Computed values

[RPBE//r²SCAN+rVV10] rearranged OH-bearing amorphous InGaZnO4 surface at an adsorbed HF coverage of 1.7 nm⁻², reaction HF(g) → HF(surface, split or whole), 1.16 nm² supercell (remark: not checked against measurements; a rebuilt layer, which a real surface needn't reach; one patch of a glass that a learned potential made): mean energy of reaction for building up this coverage from zero = -1.09 eV, mean energy change of the reaction on going from 0.9 nm⁻² to this coverage = -1.41 eV
[transition-state theory on r²SCAN+rVV10] 2×1-reconstructed Si(001), otherwise H-terminated, reaction SiCl4(g) → SiCl3* + Cl* (dissociative adsorption) at the two atoms of one dimer (bare Si and bare Si), 2.36 nm² supercell (remark: this method missed its lab check on barriers): log10 of the gas-surface reaction rate in s⁻¹ per free site at a reactant gas pressure of 1 Torr and 400 °C = 1.2, log10 of the gas-surface reaction rate in s⁻¹ per free site at a reactant gas pressure of 1 Torr and 600 °C = 1.4, log10 of the gas-surface reaction rate in s⁻¹ per free site at a reactant gas pressure of 1 Torr and 800 °C = 1.5, log10 of the gas-surface reaction rate in s⁻¹ per free site at a reactant gas pressure of 1 Torr and 1000 °C = 1.6, base-10 logarithm of the rate constant (s⁻¹) at 400 °C, with the adsorbed state as the initial state = 9.5, base-10 logarithm of the rate constant (s⁻¹) at 600 °C, with the adsorbed state as the initial state = 10.1
[DFT-HSE06] atomistic model 3 of SiO2 on the basal planes of 4H-SiC, C atom (bonded to 3 Si at 1.85 Å; 0.0 Å from the defect's centre; 0.9 Å into the 4H-SiC from the interface at the C face (000-1) of 4H-SiC) at a C dangling bond (backed by three Si) (charge 0; spin moment 1 μB; 0.9 Å into the 4H-SiC from the interface at the C face (000-1) of 4H-SiC) in a stack (remark: one small model of the interface): ground-state IAO charge of C = -0.82 e
[r²SCAN+rVV10] β-Si3N4(0001) with 6.0 OH and 6.0 NH per nm², after replacing 4.0 OH per nm² by Cl, 1.50 nm² cell (remark: the starting surface has a lower form): mean QTAIM (Bader) atomic charge in the starting surface, surface Si subsequently bonded to 1 added Cl = 3.25 e, mean Bader charge of surface Si bonded to 1 added Cl, after modification = 3.18 e, average initial length of the Si–N back bonds left unbroken by the modification, for surface Si atoms that bond to 1 added Cl = 1.724 Å, average length of the unbroken Si–N back bonds after surface modification, for surface Si atoms with 1 added Cl attached = 1.711 Å
[rev-vdW-DF2] the reaction Pt(acac)* → Pt* + acac* on Pt(111), acac: acetylacetonate (remark: this method puts whole depositions too far uphill): surface reaction energy ΔE, each adsorbate in its own cell = 0.57 eV
[r²SCAN+rVV10] Ru(0001) (clean surface), bis(ethylcyclopentadienyl)ruthenium adsorbed on a full inhibitor layer of 1,2-ethanedithiol (bound by ethanedithiol → C2H5S2* + ½ H2; 3.2 per nm²), less one molecule per cell,, surface cell area 1.57 nm²: closest H···Ru contact, H of the molecule to Ru of the surface = 2.97 Å, height of the precursor's Ru relative to the undisturbed layer's topmost non-H atom = 1.4 Å, sum of the Bader net atomic charges over the adsorbed molecule = -0.09 e
[DD-PBE0 on HSE06 geometries] alpha-quartz silicon(IV) oxide, C_Si-Ga_Si complex, charge 0, spin 1/2, about C1 symmetry, nucleus: Ga with 4 O at 1.77 to 1.95 Å, part of the defect, 3.55 Å from the atom with the most spin (remark: the isotropic part lacks core polarization): ⁶⁹Ga isotropic hyperfine coupling = 0.05 MHz, b(⁶⁹Ga) (axial hf term, A∥ = a + 2b) = 0.40 MHz
[r²SCAN+SOC + Boltzmann transport with a constant mean free path] tetragonal Mo3B2 [P4/mbm], DFT-r2SCAN optimised crystal structure (remark: the same calculation in r2SCAN missed its lab check): n_H(295 K) from the magnitude of the mean Hall coefficient = 5.60 ×10²² cm⁻³, Hall mobility μ_H at 295 K per nanometer of mean free path = 1.23 cm2/V·s